Calculated properties

[GLLB-SC] Cs2TaOBr5 [#107]: theoretical band gap = 3.81 eV